Simulation summary

compound  symmetry  case  method  remark  result
bare hex-La2O3(0001)  -  ordered monolayer of the sulfonic acid C6H6O3S (R-SO3H → RSO3* + H*, R = phenyl, H* on a surface anion), 3.74 molecules per nm², 2 per cell  optB88-vdW on rev-vdW-DF2 geometries  not checked against measurements; includes a rearrangement of the surface  reaction energy per molecule (from the uncoated surface and the gas, negative if favourable) -3.12 eV
zircon-type O4SiZr  -  Ba dopant on a Si site (Ba(Si))  HSE06  -  highest stable charge 3 e; lowest stable charge -2 e
rock salt AlN with Zn on 12.5% of the cation sites and Sn on 12.5% of the cation sites  -  stress-free, one quasi-random Al36Zn6Sn6N48 cell  PBEsol  not checked against measurements  lattice constant a 4.164 Å
bromellite (BeO)  -  Ir dopant on a Be site (Ir(Be))  r2SCAN  -  Bader charge of the Ir atom (defect charge -5) -2.36 e
cubic KTaO3 (potassium tantalum oxide)  Pm-3m, #221  cubic perovskite structure, in tension along [100], other stresses relaxed  PBEsol  not checked against measurements; in r2SCAN an instability sets in before the peak  engineering tensile strain at the peak stress 22.5 %
Ta-site Si at the (10-12) twin boundary in TaN (WC structure type)  -  one solute atom per 0.69 nm²  r2SCAN  not checked against measurements  Rice-Wang change in the work of separation per solute atom (negative if embrittling) (solute at its most stable site on either fracture surface) -2.18 eV; change in the work of separation per area (solute at its most stable site on either fracture surface) -0.51 J/m²; free-surface segregation energy from a substitutional site in bulk TaN (negative if bound) (solute at its most stable site on either fracture surface) -4.17 eV
rearranged form of fluorinated wurtzite ZnO(10-10), with F  -  recoil ejection of O from the surface, kick along the outward normal to the O atom, which has 4 O-Zn bonds to the surface and lies 1.75 Å below the highest atom, 1.34 nm² cell at 0 K  r2SCAN+rVV10 on r2SCAN geometries  not checked against measurements  frozen-atom removal energy (to take neutral O far away with every atom frozen) 7.11 eV
H loss from adsorbed Si3H8 to give SiH3SiH2SiH2* and H* on the Co/Si termination of CoSi(100) after preadsorption of 8.5 Cl atoms nm⁻²  -  1.17 nm² cell  rev-vdW-DF2  this method missed its lab check on clean surfaces' barriers; the surface itself rearranges; it may split as it lands; the layer rearranges into a higher form than its reference, and a lower one may exist  activation barrier from the adsorbed reactant 0.95 eV